Simulation summary

Formula; System; Theory; Remark; Segregation energy ΔE_seg (zero for Y at the film centre, negative = more stable) [eV per Y]
freestanding ZrO2 membrane with (-111) faces and 6 cation layers, derived from the monoclinic P21/c polymorph; with 2 H2O taken up on each face, doped with 2 Y for Zr and 1 O vacancy per 44 Å² cell, dopants in the second cation layer; r2SCAN on r2SCAN+rVV10 geometries; the same calculation in r2SCAN+rVV10 missed its lab check; -0.208
a free-standing (100) film of 6 cation layers cut from polar orthorhombic (Pca21) HfO2; polar axis c, 1×2 cell, bare, doped with 1 Y for Hf and 1 interstitial H per 51 Å² cell, dopants in the second cation layer; r2SCAN on r2SCAN+rVV10 geometries; "the same calculation in r2SCAN+rVV10 missed its lab check; includes a move of the H to the surface; the doped film is only metastable with the dopants in the middle"; -1.023
a free-standing (001) film of 6 cation layers cut from antipolar orthorhombic (Pbca) Hf0.5Zr0.5O2; indexed on a 10.0 × 5.2 × 5.1 Å cell, Hf and Zr in alternate planes, bare, doped with 2 Y for Hf and 1 O vacancy per 53 Å² cell, dopants in the second cation layer; r2SCAN on r2SCAN+rVV10 geometries; "the same calculation in r2SCAN+rVV10 missed its lab check; includes a lasting rearrangement of the host; includes a rearrangement of a face with the dopants in the middle"; -0.501
freestanding (111) film of cubic-phase CeO2 (fluorite, space group Fm-3m) with a thickness of 6 cation layers; 1×2 cell, bare, doped with 2 Y for Ce and 1 O vacancy per 102 Å² cell, dopants in the second cation layer; LDA on r2SCAN+rVV10 geometries; the same calculation in r2SCAN+rVV10 missed its lab check; -0.135
free-standing (101)-oriented anatase TiO2 film (I41/amd, 6 cation layers thick); 2×1 cell, bare, doped with 1 Y for Ti and 1 interstitial H per 39 Å² cell, dopants in the outermost cation layer; LDA on r2SCAN+rVV10 geometries; the same calculation in r2SCAN+rVV10 missed its lab check; -0.708